Computed values

According to r2SCAN+rVV10, magnesium-doped Hf0.75Zr0.25O2, monoclinic P21/c polymorph, 3.12% cation-site substitution, 1.56% of O sites vacant as compensation (stress-free, one quasi-random Hf23Zr8MgO63 cell) (remark: not checked against measurements) has a shortest pseudocubic lattice parameter of 5.109 Å, an intermediate axis length of the pseudocubic unit cell of 5.179 Å and a pseudocubic long-axis length of 5.277 Å.

According to rev-vdW-DF2, the reaction Ru(C2H5)Cp(CO)2* → Ru(CH3CH)Cp(CO)2* + H* on Ru(0001) precovered with 10.1 O per nm² (1.59 nm² cell) (remark: this method missed its lab check on clean surfaces' barriers; the barrier may be too high, as the path starts above the reactants' lowest state) has an E_TS − E_IS, with the adsorbed reactant as initial state of 1.25 eV.

According to PBEsol on HSE06 geometries, Re(Al) in aluminum nitride (charge +3, spin 1/2, about Cs symmetry, nucleus: Al with 4 N at 1.85 to 2.01 Å, 3.22 Å from the atom with the most spin, mean of 2 alike) has a ²⁷Al nuclear quadrupole coupling constant (NQCC) of 11.5 MHz and a net spin within the atom's Voronoi cell of 0.006 electrons.

According to G0W0@ωB97X-D3(BJ)//ωB97X-D3(BJ), gaseous Nb(NMe2) (name: (dimethylamido)niobium) (remark: not checked against measurements) has a BE of occupied level 7 (levels counted from the highest, degeneracies grouped) of 15.0 eV, a BE of occupied level 8 (levels counted from the highest, degeneracies grouped) of 15.4 eV, a BE of occupied level 9 (levels counted from the highest, degeneracies grouped) of 15.6 eV, a BE of occupied level 10 (levels counted from the highest, degeneracies grouped) of 19.8 eV, a BE of occupied level 11 (levels counted from the highest, degeneracies grouped) of 22.8 eV and a BE of occupied level 12 (levels counted from the highest, degeneracies grouped) of 27.1 eV.

According to RPBE on r2SCAN+rVV10 geometries, one Re atom on free-standing pristine monolayer 1T-SnS2 (remark: not checked against measurements; a lower state that displaces an atom of the sheet isn't counted) has a penetration barrier through the sheet from the most stable site of 2.20 eV.

At the rev-vdW-DF2 level, adsorbed SiH2Cl2 → adsorbed SiH2Cl + adsorbed Cl on Co/Si-terminated CoSi(100) bearing 3.2 Me-amd ligands per nm² (1.56 nm² cell, Me-amd: N,N'-dimethylacetamidinate) (remark: this method missed its lab check on clean surfaces' barriers; it may split as it lands; the layer has a lower arrangement that the search missed) shows an E_TS − E_IS, with the adsorbed reactant as initial state of 0.37 eV.

At the r2SCAN+rVV10 level, a Si atom (in SiH3; bonded to 3 H, and to C of the surface) of reacted SiH4 (split into SiH3 (on C) and H (on Si)) on bare (11-20) face of 4H-SiC (coverage 0.93 per nm²) (remark: other products may be lower) shows a min. Si-H bond distance of 1.48 Å, a d_max(Si–H) of 1.57 Å, a Si(adsorbate)-C(surface) bond distance of 1.84 Å and a z − z(top heavy atom of the adsorbate-free surface) of 1.5 Å.

At the TASK on r2SCAN geometries level, Mn-doped SiGe (F-43m, 6.25% of Ge sites substituted, 1.5×10²¹ cm⁻³) (ordered alloy, periodic array of neutral dopants, at the undoped r2SCAN lattice, no spin-orbit coupling) (remark: not checked against measurements; its carriers are neither clearly free nor bound) shows a total spin moment per impurity of 3 μ_B, a magnetisation projected onto the Mn atom of 3.76 μ_B and a magnetic moment on the nearest neighbors of Mn of -0.45 μ_B.

According to B2GP-PLYP-D3(BJ)//ωB97X-D3(BJ), the gas-phase dissociation LaCp2(SiH3) → LaCp2 + SiH3 (remark: not checked against measurements) has a dissociation energy at 0 K of 2.64 eV.

At the r2SCAN+rVV10 with HSE06 band edges level, Bi(Mg) in cubic Mg3CdTe4 (P-43m) (an ordered alloy, in the growth that favours it most, with chemical potentials relative to the elements of 0 eV for Bi and -1.61 eV for Mg) (remark: an unsure finite-size correction; not checked against measurements) shows a formation energy at the VBM for charge state +3 of 0.28 eV.

At the r²SCAN level, an In atom (bonded to 6 O; 3.86 Å from the defect) at interstitial H (charge -1; as a hydroxyl; nearest metals Zn at 2.5 Å, Zn at 2.6 Å, Zn at 2.6 Å, In at 2.7 Å and In at 2.7 Å) in amorphous oxide of In and Zn in the atomic ratio 1:2 (remark: such values missed their lab check, which had only other elements; a learned potential made the glass; it may ionize in a larger cell; metals trap two of the electrons, and in HSE06 such forms are almost never as stable as charge +1; includes a lasting rearrangement of the glass) shows a ¹¹⁵In nuclear quadrupole coupling constant (C_Q) of 116 MHz and an asymmetry parameter of the nuclear quadrupole interaction of 0.50.

According to harmonic transition-state theory on r2SCAN+rVV10//rev-vdW-DF2, Si3H8* → SiH3SiHSiH3* + H* on Ru/Si-terminated RuSi(110) (CsCl-type) with 7.2 Cl per nm² already adsorbed (0.97 nm² cell) (remark: the same calculation in rev-vdW-DF2 missed its lab check on clean surfaces' barriers; the surface itself rearranges; the layer rearranges into a higher form than its reference, and a lower one may exist; it may split as it lands; the barrier may be too high, as the path starts above the reactants' lowest state) has a lg(k_fwd/s⁻¹) at 200 °C of 1.6, a lg(k_fwd/s⁻¹) at 300 °C of 3.7 and a lg(k_fwd/s⁻¹) at 400 °C of 5.1.